Computed values

an O vacancy with added 2 H near the interface of amorphous HfO2 on amorphous SiO2, 1.2 Å into the amorphous HfO2 from interface 1
functional: HSE06
remark: one site in one model; a nearby site is lower; a lower state of another sort isn't counted; not checked against measurements
energy released on binding 2 free H atoms at constant charge +1: 4.26 eV

O vacancy with 2 added H atoms near the amorphous ZrO2/amorphous Al2O3 interface, 0.1 Å into the amorphous Al2O3 from interface 1
functional: HSE06
remark: one site in one model; includes a wider rearrangement of the stack; a lower structure may be missing; not checked against measurements
energy released on binding 2 free H atoms at constant charge +2: 4.44 eV

an O vacancy with added 2 H near the interface of orthorhombic Hf0.5Zr0.5O2(100) on amorphous Al2O3, 0.0 Å into the amorphous Al2O3 from interface 1
functional: HSE06
remark: one site in one model; not checked against measurements
energy released on binding 2 free H atoms at constant charge +1: 4.30 eV
energy released on binding 2 free H atoms at constant charge 0: 5.50 eV
energy released on binding 2 free H atoms at constant charge -1: 5.53 eV
energy released on binding 2 free H atoms at constant charge -2: 6.05 eV
binding energy (positive if bound) relative to 2 free H atoms (Fermi level at the CBM of orthorhombic Hf0.5Zr0.5O2): 5.89 eV

an O vacancy with added 2 H near the interface of SiO2 on Si(001) (model 3), 1.8 Å into the amorphous SiO2 from interface 1
functional: HSE06
remark: one site in one model; its depth differs with its charge; not checked against measurements
energy released on binding 2 free H atoms at constant charge 0: 5.17 eV
binding energy w.r.t. 2 gas-phase H atoms (positive when bound), Fermi level at the valence band edge of Si: 5.17 eV
energy released on binding 2 free H atoms, EF at mid-gap of Si: 5.17 eV
dissociation energy into 2 free H atoms, Fermi level at the CBM of Si: 5.17 eV

N vacancy with added 2 H near the interface of pseudomorphic Al0.25Ga0.75N on GaN(0001), 1.6 Å into the GaN from interface 1, the Ga face, (0001), of GaN against Al0.25Ga0.75N
functional: r2SCAN
remark: one site in one model; the passivant doesn't stay bonded at the defect; its depth differs with its charge; not checked against measurements
energy released on binding 2 free H atoms at constant charge +3: 5.46 eV
dissociation energy into 2 free H atoms, Fermi level at the VBM of GaN: 5.25 eV

(V_O + 2H) defect near the interface of SiO2 on the polar surfaces of GaN, 1.4 Å into the amorphous SiO2 from interface 2, the N face, (000-1), of GaN against SiO2
functional: HSE06
remark: one site in one model; includes a wider rearrangement of the stack; the passivant doesn't stay bonded at the defect; a nearby site is lower; a lower state of another sort isn't counted; not checked against measurements
dissociation energy into 2 free H atoms, Fermi level at the VBM of GaN: 6.72 eV

O vacancy with added 2 H near the interface of Al-doped HfO2/SiO2 on Si(001), 0.5 Å into the amorphous SiO2 from interface 2, the first interface of SiO2 with HfO2
functional: HSE06
remark: one site in one model; not checked against measurements
energy released on binding 2 free H atoms at constant charge 0: 4.69 eV
binding energy w.r.t. 2 gas-phase H atoms (positive when bound), Fermi level at the valence band edge of Si: 4.69 eV
energy released on binding 2 free H atoms, EF at mid-gap of Si: 4.69 eV
dissociation energy into 2 free H atoms, Fermi level at the CBM of Si: 4.69 eV

In vacancy with 2 added H atoms near the amorphous HfO2/amorphous In2O3 interface, 0.8 Å into the amorphous In2O3 from interface 1
functional: HISS
remark: one site in one model; not checked against measurements
energy released on binding 2 free H atoms at constant charge +1: 9.22 eV
energy released on binding 2 free H atoms at constant charge -1: 9.68 eV
total detachment energy of 2 H to free atoms, Fermi level at the conduction band edge of amorphous In2O3: 7.52 eV